DFT results

rubidium lithium zinc fluoride Rb₂LiZnF₆ (R-3m) by r²SCAN -> heat of formation -2.66 eV per atom
Sc-Hf-Mn compound ScHfMn₄ (F-43m) by r²SCAN -> magnitude of m_s(Mn) with SOC 3.07 μ_B
Sr2Ca2As2O (I4/mmm) by r2SCAN with spin–orbit coupling -> SOC-induced split-off energy of the valence band 0.24 eV, spin splitting ΔE_VB 0.00 meV, valence-band spin-splitting strength α_v 0.00 eV Å, SOC-induced conduction-band spin splitting 0.00 meV, spin-splitting coefficient α for conduction electrons 0.00 eV Å
full-Heusler Co₂ZrSn by r²SCAN -> number of 5p electrons per tin atom in filled states 3.1, occupied Sn 5p band center relative to the Fermi level -3.73 eV
K2B12F12·4H2O (P-1) by HSE -> computed bandgap energy 4.05 eV
barium silver oxide BaAg₂O₃ (Pmmn) by r²SCAN -> heat of formation -1.09 eV per atom
cesium manganese zirconium fluoride CsMnZrF₇ (Cmcm) by HSE -> computed bandgap energy 6.05 eV
praseodymium palladium antimonide PrPdSb₂ (P4/nmm) by r2SCAN+rVV10 -> average QTAIM charge of Pr 1.54 e, average QTAIM charge of Pd -0.60 e, average QTAIM charge of Sb -0.47 e